formula	method	remark	energy change on adsorbing an isolated atom on the surface (negative if bound) [eV]
a single Mn adatom on Rh(111) under 1.5% of biaxial tension	RPBE	the same calculation in r2SCAN+rVV10 missed its lab check on metal adatoms	-3.087
single Cu adatom on Al(111) with Mg in a quarter of its top layer	PBEsol	the same calculation in r2SCAN+rVV10 missed its lab check on metal adatoms; the added element's arrangement is assumed	-3.311
a single Rh adatom on Au(111)	RPBE	the same calculation in r2SCAN+rVV10 missed its lab check on metal adatoms; functionals disagree on its spin	-2.741
V monomer on Pt(100)	RPBE	the same calculation in r2SCAN+rVV10 missed its lab check on metal adatoms; functionals disagree on its spin	-5.846